RPBE//r²SCAN+rVV10 predicts that the etch step (*N)3Si(NH2) + HCl(g) → (*N)2SiCl(NH2) + *NH (HCl breaking the Si-N back bond) on amorphous Si3N4 with 4.3 NH2 and 4.3 NH per nm² (at a site where one Si atom starts bonded to N at 1.73, N at 1.73, N at 1.79, N at 1.79 Å, 1.16 nm² cell) (remark: not checked against measurements; a proton is already shared or passed in the adsorbed state; one patch of a glass that a learned potential made; one site of one small amorphous model; the surface is metastable, as it has a lower form) has an adsorption energy E_ads prior to reaction, with negative values for exothermic adsorption of -0.75 eV.
r²SCAN+rVV10 predicts that the ligand transfer F* + SnCl2 → Cl* + SnFCl, which hands Cl to a top Hf atom (originally bonded to 5 F and 3 O) on fluorine-terminated m-HfO2(-111) with a F surface density of 18.3 nm⁻² (1.31 nm² cell) (remark: the saddle covers only part of the step; the starting site has a lower form; the surface is metastable, as it has a lower form) has an interatomic Cl-Hf distance in the activated complex (bond made by the reaction) of 2.78 Å, an interatomic Sn-F distance in the activated complex (bond made by the reaction) of 3.08 Å, a Sn-Cl separation at the saddle point (bond broken in the reaction) of 3.68 Å, a F-Hf separation at the saddle point (bond broken in the reaction) of 2.24 Å and a lower-bound estimate of the imaginary harmonic frequency at the transition state of 33 cm^-1.
r²SCAN ΔSCF gives Pd on Ge's site in rutile GeO2 (P42/mnm) (charge 0, atom: O with 2 Ge at 1.86 to 1.89 Å and 1 Pd at 1.96 Å, 2.0 Å from the defect) (remark: such values missed their lab check) a ΔE_B(O 1s) relative to the perfect crystal of -0.20 eV, an initial-state term of ΔE_B(O 1s) (defective minus perfect crystal) of 0.19 eV and a final-state term of the O 1s CLS (referenced to the defect-free bulk) of -0.39 eV.
r²SCAN+rVV10 predicts that a single chlorine atom on a pristine suspended graphene membrane (where it lands) (remark: within the noise) has an ω_max of the guest (harmonic, fixed sheet) of 80 cm^-1, a 2nd highest harmonic wavenumber of the guest with the sheet frozen of 13 cm^-1 and a 3rd highest guest frequency from a partial Hessian with the sheet frozen, negative if imaginary of -18 cm^-1.
RPBE gives a Mn monomer on Rh(110) (remark: the same calculation in r2SCAN+rVV10 missed its lab check on barriers) an E_a for hopping along the fast-diffusion direction of 0.311 eV, an activation energy for adatom hopping in the second easiest direction of 1.134 eV and an adatom–surface atom exchange barrier, E_ex of 0.680 eV.
HSE06 gives V_{O}-B_{Si} in hafnon (HfSiO4) (charge 0, spin 1/2, about Cs symmetry, nucleus: O with 1 Si at 1.63 Å and 2 Hf at 2.10 to 2.26 Å, 2.1 Å from the atom with the most spin) a p-orbital spin population in the atom's PAW sphere of 0.005 electrons.
DD-PBE0 on HSE06 geometries predicts that Sc_{Zr}-Sc_{Zr} in monoclinic ZrO2 (charge -1, spin 1/2, about C1 symmetry, nucleus: Sc with 7 O at 2.06 to 2.35 Å, part of the defect, 2.19 Å from the atom with the most spin) (remark: transition-metal guests' couplings missed their lab check; this charge is never the stable one) has a scandium-45 isotropic hyperfine constant of -12.7 MHz and an axial ⁴⁵Sc HFC parameter b (A_∥ = A_iso + 2b) of -0.25 MHz.
HSE06 on r²SCAN geometries predicts that substitutional Cr on the Si site at the 30° Shockley partial dislocation in Si (Fd-3m, cubic) (Burgers vector 1/6⟨112⟩, line along ⟨110⟩, glide plane (111), core structure: glide set, with its core atoms paired along the line, one defect per 15.4 Å of line) (remark: not checked against measurements) has a most stable charge state at the dislocation core with the Fermi level at mid-gap of -1 e, an equilibrium charge state q in the bulk for E_F = E_VBM + E_g/2 of 0.00 e, a charge transition level ε(0/-1) at the dislocation core, relative to the bulk VBM of 0.50 eV and a bulk defect level (0/-1) above E_v of 0.88 eV.
harmonic transition-state theory on r²SCAN+rVV10//rev-vdW-DF2 predicts that the reaction Pt(CH3)2(CO)2* → Pt(CH2)(CH3)(CO)2* + H* on Pt(111) (remark: the same calculation in rev-vdW-DF2 missed its lab check on barriers; a bond is so stretched that an adsorbate may be little more than its pieces; a ligand is bound by another atom than usual) has a log10 of the reverse rate coefficient in s⁻¹ per surface site at 300 °C, for unit coverages of the reacting species of 2.0.
optB88-vdW on rev-vdW-DF2 geometries gives an ordered monolayer of the carboxylic acid C8H8O2 (R-COOH → RCOO* + H*, R = benzyl, H* on a surface anion) on bare α-Al2O3(0001) (3.41 molecules per nm², 2 per cell) (remark: this kind of calculation missed its lab check; such changes were mostly too negative) a change in work function after coating, taken as the vacuum-level step with band bending neglected of -1.21 eV.
RPBE//rev-vdW-DF2 predicts that adsorbed atomic I on Si-terminated NiSi2(111) precovered with 7.8 × 10¹⁴ Cl atoms/cm² (1.15 nm² cell) (remark: the same calculation in rev-vdW-DF2 missed its lab check on clean surfaces; the surface itself rearranges; the layer rearranges into a higher form than its reference, and a lower one may exist) has an adsorption energy (negative values indicate binding) of 0.05 eV and a change in adsorption energy relative to the clean surface (positive = weaker binding) of 2.12 eV.
r²SCAN with HSE06 band edges + a hydrogenic model with r²SCAN's band mass predicts that a Li_{i} center in Aurivillius-phase SrBi2Ta2O9 (Cmc2_1, orthorhombic) (in the growth that favours it most, with chemical potentials relative to the elements of -2.27 eV for Li) (remark: a lower state may be missing; not checked against measurements) has an E_form at the VBM (q = 0) of 2.11 eV.
ωB97M-V//ωB97X-D3(BJ) gives gas-phase ligand exchange between SnHCl3 and AlH3 to form SnH2Cl2 and AlH2Cl (remark: not checked against measurements) an enthalpy of reaction at 298 K of -86.2 kJ mol⁻¹, a molar Gibbs energy change on reaction at 100 °C and a pressure of 1 bar of -92.4 kJ mol⁻¹, a molar Gibbs energy change on reaction at 200 °C and a pressure of 1 bar of -94.3 kJ mol⁻¹, a molar Gibbs energy change on reaction at 300 °C and a pressure of 1 bar of -96.2 kJ mol⁻¹ and a molar Gibbs energy change on reaction at 400 °C and a pressure of 1 bar of -98.1 kJ mol⁻¹.
rev-vdW-DF2//r²SCAN+rVV10 predicts that the reaction F(g) → F(surface) on F-covered Pd(111) at a coverage of 3.8 F atoms/nm², starting from the clean surface (0.79 nm² cell) (remark: r2SCAN+rVV10 missed its lab check; its electronic state is in doubt; r2SCAN+rVV10's magnetism here may be an artefact) has a mean reaction energy between zero coverage and this coverage of -3.32 eV.
HSE06 predicts that Mg_{Ga}-Fe_{Ga} in monoclinic Ga2O3 (charge +1, spin 3/2, on the Ga site with 6 O at a mean 2.00 Å and the Ga site with 6 O at a mean 2.00 Å, about C1 symmetry, nucleus: Mg with 6 O at 1.97 to 2.20 Å, part of the defect, 3.08 Å from the atom with the most spin) (remark: the ground state is unsure; the isotropic part lacks core polarization) has a ²⁵Mg Fermi contact term a_iso of -0.64 MHz and a ²⁵Mg axial hyperfine parameter b (A∥ = a + 2b) of -0.24 MHz.
RPBE//rev-vdW-DF2 predicts that the reaction Ir(hfac)(CO)2(g) + 3/4 AlH3(N(CH3)3)(g) → Ir(s) + 3/4 AlH2(hfac)(g) + 1/2 CF3CHO(g) + 3/4 N(CH3)3(g) + 1/8 C2H4(g) + 2 CO(g) (hfac: hexafluoroacetylacetonate) (remark: this method missed its lab check, putting depositions too far uphill) has a reaction energy from total electronic energies of 0.54 eV, a reaction free energy at 200 °C with each gas at 1 bar of -1.36 eV, a reaction free energy at 300 °C with each gas at 1 bar of -1.73 eV and a reaction free energy at 400 °C with each gas at 1 bar of -2.09 eV.
HSE06 gives Sr on Hf's site next to Ta on Hf's site in HfZrO4 (Pc) (polar orthorhombic phase, Hf and Zr in alternate (001) planes, charge -2, spin 1/2, about C1 symmetry, nucleus: Zr with 7 O at 2.07 to 2.23 Å, 3.44 Å from the atom with the most spin) a N↑ − N↓ in the atom's Voronoi cell of 0.011 electrons, a N_s↑ − N_s↓ in the atom's PAW sphere of 0.003 electrons and a d-orbital spin population in the atom's PAW sphere of 0.008 electrons.
harmonic transition-state theory on RPBE//rev-vdW-DF2 gives the surface reaction MoBr4* → MoBr3* + Br* on silicon-terminated Mo3Si(110) precovered with 7.4 CH3/nm² (1.35 nm² cell) (remark: the layer has a lower arrangement that the search missed; the barrier may be far too high, as the top wasn't joined to the reactant; no saddle, as the path falls straight to the products; may be too fast, as any rise to the separated fragments isn't counted; the reactant is unbound in this method, so this means little) a base-10 logarithm of the forward reaction rate constant in s⁻¹ at 200 °C of -26.0, a base-10 logarithm of the forward reaction rate constant in s⁻¹ at 300 °C of -19.9 and a base-10 logarithm of the forward reaction rate constant in s⁻¹ at 400 °C of -15.6.
r²SCAN+rVV10 predicts that the etch step (*O)3SiF + HF(g) + H2O(g) → (*O)2SiF2 + *OH + H2O(g) (HF breaking the Si-O back bond, with H2O as the proton's relay) on a-SiO2 with a free-OH surface coverage of 1.4 groups/nm² (at the Si that starts bonded to F at 1.58, O at 1.63, O at 1.63 and O at 1.65 Å, whose 1.65 Å bond breaks, 1.45 nm² cell) (remark: this method missed its lab check on barriers; a barrierless path may exist; a lower path may exist; one patch of a glass that a learned potential made; one site of one small amorphous model; other bonds change too; the saddle covers only part of the step; the surface is metastable, as it has a lower form) has an activation energy from the adsorbed state of 0.99 eV, a transition-state energy relative to the separated reactants of -0.21 eV and a transition-state energy relative to the adsorbed products of 2.44 eV.
PBEsol gives C_{B}-Al_{B} in h-BN (P6_3/mmc, hexagonal) (at the measured lattice, charge -1, C1 symmetry, local vibrational mode: the only one) (remark: the defect's name may not fit its relaxed structure; may lie within the host's longitudinal optical band) a harmonic vibrational wavenumber of 1541 cm^-1.
PBEsol gives yttrium at the (10-11)[1-210] symmetric tilt grain boundary in hcp ruthenium (one solute atom per 0.66 nm²) (remark: only its sign in r2SCAN was checked against measurements) a Rice-Wang change in cleavage work per impurity atom (negative when embrittling), impurity at its minimum-energy site on either cleaved surface of -2.93 eV.
r2SCAN predicts that an added Ir atom in a-SiCN:H (H content 21 at.%) (charge 0, mean over cells) (remark: the glass is a bond-switching model; charge or spin leaves the guest in some cells) has a Bader charge of Ir at the migration saddle point of -0.34 e, a net spin moment at the migration saddle point of 1 μB, a minimum Ir–neighbour separation at the saddle point of the migration path of 1.73 Å and a host strain energy at the saddle point of the hop of 3.71 eV.
r²SCAN with semicore states gives an In atom (bonded to 6 O at 2.10 to 2.38 Å) in a-InGaO (In:Ga = 2:1) (defect-free, quenched sample 4) (remark: such values missed their lab check, which had only other elements; a learned potential made the glass) an indium-115 quadrupolar coupling C_Q of -170 MHz.
HSE06 gives O_{N}-Mg_{Al} in w-AlN (charge +1, spin 1/2, about Cs symmetry, nucleus: N with 4 Al at 1.89 to 1.90 Å, 2.92 Å from the atom with the most spin, mean of 2 alike) a nitrogen-14 hyperfine interaction tensor eigenvalue closest to zero of -1.05 MHz, a nitrogen-14 hyperfine interaction tensor eigenvalue with the middle absolute value of -1.08 MHz, a principal ¹⁴N hyperfine coupling constant of largest magnitude of 8.89 MHz and a core-polarization correction to the ¹⁴N Fermi-contact hyperfine coupling of -3.21 MHz.
rev-vdW-DF2 predicts that the decomposition of surface-bound CH3OH to surface-bound CH2OH and H on Mo(321) with 10.8 coadsorbed F atoms per nm² (1.11 nm² cell) (remark: not checked against measurements) has a reaction energy relative to isolated adsorbed species, without coadsorbate interactions of 0.57 eV.
PBE0-D3(BJ)/SMD//B3LYP-D4 gives the Si-N cleavage reaction in the SiN_x wet etch by aqueous HF (model cluster Si(NH2)2(OH)-NHSiH3) (6 further explicit waters, etchant at 1 mol/L, associative path) (remark: this method missed its lab check) a reactant-complex free energy at 25 °C, referenced to the free reactants of -12.2 kJ mol⁻¹, a Gibbs energy of activation Δ‡G for TS1 measured from the isolated reactants (formation of the Si-O bond, 25 °C) of 20.7 kJ mol⁻¹, a Gibbs energy change from the separated reactants to the first intermediate (adduct) at 25 °C of 0.3 kJ mol⁻¹, a free energy of the hydrogen-transfer transition state TS2 with respect to the isolated reactants at 25 °C of -1.2 kJ mol⁻¹, a second-intermediate free energy referenced to the free reactants (adduct, 25 °C) of -8.4 kJ mol⁻¹ and a ΔG(TS3, H transfer) vs. separated reactants at 25 °C of -3.9 kJ mol⁻¹.
DD-r²SCAN predicts that Hf on Y's site next to interstitial H in cubic Y2O3 (Ia-3) (in its lowest form at each charge) (remark: not checked against measurements) has an algebraically smallest eigenvalue of P_ij, the elastic dipole tensor, in the 0 charge state (positive if the crystal expands) of -7.1 eV, a second-largest principal component of the elastic dipole tensor for charge state 0 (positive if the defect expands the lattice) of -5.1 eV and an elastic dipole tensor, max. principal value (q = 0, > 0 for expansion) of -2.6 eV.
r2SCAN predicts that Ba-W co-doped m-Hf0.5Zr0.5O2 (P21/c), 6.25 cat% Ba and 6.25 cat% W (stress-free, one quasi-random Hf14Zr14Ba2W2O64 cell) (remark: not checked against measurements) has a shortest axis of the pseudocubic unit cell of 5.164 Å, a length of the middle pseudocubic axis of 5.218 Å and a pseudocubic long-axis length of 5.453 Å.
scalar-relativistic r²SCAN gives a neutral Os atom interacting with a neutral Hg atom in vacuum (lowest electronic state found, spin-unrestricted) an expectation value of S² at a separation of 1.6 Å of 2.09, an expectation value of S² at a separation of 1.8 Å of 2.04, an expectation value of S² at a separation of 2 Å of 6.04, an expectation value of S² at a separation of 2.2 Å of 6.04, an expectation value of S² at a separation of 2.4 Å of 6.04 and an expectation value of S² at a separation of 2.6 Å of 6.03.
HISS predicts that Al on Si's site with added H near the interface of nitrided SiO2 on 4H-SiC(11-20) (2.1 Å into the 4H-SiC from interface 1) (remark: one site in one model; a metastable level in HSE06; the passivant doesn't stay bonded at the defect; its depth differs with its charge; the same calculation in HSE06 missed its lab check) has a -1/-2 CTL referenced to the 4H-SiC VBM of 2.67 eV.
ωB97X-D3(BJ) gives the transition state of the gas-phase ligand exchange PtCl2(CO)2 + GeH4 → PtHCl(CO)2 + GeH3Cl (singlet path, step 1 of 2) a magnitude of the imaginary wavenumber of 196 cm^-1, a Pt–Ge bond length (additional bond between the reactants) of 2.68 Å, a Mayer bond order (MBO) of the additional Pt–Ge bond linking the reactants of 0.30 and a Hirshfeld charge of the first reactant fragment of -0.07 e.
PBE0-D3(BJ)//ωB97X-D3(BJ) predicts that Co(OAc)3(g) dissociating to Co(OAc)2(g) and OAc(g) (remark: not checked against measurements) has a bond cleavage energy at 0 K of 1.89 eV.